Calculated properties

Within r2SCAN, cubic BN (F-43m) with Ge on 3.12% of the N sites (2.7×10²¹ cm⁻³) (periodic array of neutral dopants, at the undoped r2SCAN lattice, site symmetry 3m, no spin-orbit coupling) (remark: not checked against measurements; another form is close in energy, and other methods may prefer it; one dopant per cell can't show mixed charge states) is found to have a number of itinerant carriers in the host bands per dopant of 0.00.
fluorine-doped 2H-MoTe2 (P63/mmc) at a doping concentration of 1.6×10²¹ cm⁻³ (6.25% of Te sites) (bulk layered crystal, periodic array of neutral dopants, at the undoped r2SCAN+rVV10 lattice, site symmetry 3m, no spin-orbit coupling) was studied in TASK on r2SCAN+rVV10 geometries (remark: not checked against measurements; another form is close in energy, and other methods may prefer it; one dopant per cell can't show mixed charge states), where its number of itinerant carriers in the host bands per dopant equals 0.00.
Within HSE06 on r2SCAN geometries, R3m InGaZnO4 with 25% of the Ga atoms replaced by Sb (3.1×10²¹ cm⁻³) (crystal with Ga and Zn in separate layers, periodic array of neutral dopants, at the undoped r2SCAN lattice, site symmetry m, no spin-orbit coupling) (remark: not checked against measurements; one dopant per cell can't show mixed charge states) is found to have a number of itinerant carriers in the host bands per dopant of 0.00.
Within TASK on r2SCAN geometries, anatase TiO2:Zr (I41/amd) with Zr_Ti on 3.12% of Ti sites, 9.1×10²⁰ cm⁻³ (periodic array of neutral dopants, at the undoped r2SCAN lattice, no spin-orbit coupling) (remark: not checked against measurements) is found to have a number of itinerant carriers in the host bands per dopant of 0.00.
Within TASK on r2SCAN geometries, hexagonal SiC (4H, P6₃mc) with 3.0×10²¹ Tl atoms/cm³ occupying 6.25% of the C positions (periodic array of neutral dopants, site beside 4 Si (hexagonal), at the undoped r2SCAN lattice, site symmetry 3m, no spin-orbit coupling) (remark: not checked against measurements; the structure may be peculiar to so small a cell; another form is close in energy, and other methods may prefer it; one dopant per cell can't show mixed charge states) is found to have a number of itinerant carriers in the host bands per dopant of 0.00.
Zr_Zn-doped Zn2SnO4 (P4122) at 12.5% site fraction, 3.1×10²¹ Zr/cm³ (periodic array of neutral dopants, site beside 4 O, at the undoped r2SCAN lattice, site symmetry 1, no spin-orbit coupling) was studied in LAK on r2SCAN geometries (remark: not checked against measurements; the host is distorted throughout the cell; another form is close in energy, and other methods may prefer it; one dopant per cell can't show mixed charge states), where its number of itinerant carriers in the host bands per dopant equals 0.00.
Within r2SCAN, 4H-SiC (P63mc) with Al on 0.781% of the C sites (3.8×10²⁰ cm⁻³) (periodic array of neutral dopants, site beside 4 Si (quasi-cubic), at the undoped r2SCAN lattice, site symmetry 3m, no spin-orbit coupling) (remark: not checked against measurements; another form is close in energy, and other methods may prefer it; one dopant per cell can't show mixed charge states) is found to have a number of itinerant carriers in the host bands per dopant of 0.00.
α-phase Ga2O3 (space group R-3c) with 3.12% of the Ga atoms replaced by Sb (1.3×10²¹ cm⁻³) (periodic array of neutral dopants, at the undoped r2SCAN lattice, no spin-orbit coupling) was studied in r2SCAN (remark: not checked against measurements; one dopant per cell can't show mixed charge states), where its number of itinerant carriers in the host bands per dopant equals 0.00.
hexagonal 2H-WSe2 (P63/mmc) with W sites 4.17% occupied by Mn (6.7×10²⁰ dopants/cm³) (bulk layered crystal, periodic array of neutral dopants, at the undoped r2SCAN+rVV10 lattice, site symmetry mm2, no spin-orbit coupling) was studied in r2SCAN on r2SCAN+rVV10 geometries (remark: not checked against measurements; another form is close in energy, and other methods may prefer it; one dopant per cell can't show mixed charge states), where its number of itinerant carriers in the host bands per dopant equals 0.00.
4H-SiC:S (P63mc, 1.56% of Si sites, [S] = 7.6×10²⁰ cm⁻³) (periodic array of neutral dopants, site beside 4 C (hexagonal), at the undoped r2SCAN lattice, site symmetry m, no spin-orbit coupling) was studied in r2SCAN (remark: not checked against measurements; another form is close in energy, and other methods may prefer it; one dopant per cell can't show mixed charge states), where its number of itinerant carriers in the host bands per dopant equals 0.00.
Within TASK on r2SCAN geometries, Zn2SnO4 (P4122) with Zr on 6.25% of the Sn sites (7.7×10²⁰ cm⁻³) (periodic array of neutral dopants, at the undoped r2SCAN lattice, no spin-orbit coupling) (remark: not checked against measurements) is found to have a number of itinerant carriers in the host bands per dopant of 0.00.
P3̅m1 HfS2 with Nb at 3.1×10²⁰ cm⁻³ on 2.08% of Hf sites (bulk layered crystal, periodic array of neutral dopants, at the undoped r2SCAN+rVV10 lattice, site symmetry 2/m, no spin-orbit coupling) was studied in TASK on r2SCAN+rVV10 geometries (remark: not checked against measurements; another form is close in energy, and other methods may prefer it; one dopant per cell can't show mixed charge states), where its number of itinerant carriers in the host bands per dopant equals 0.00.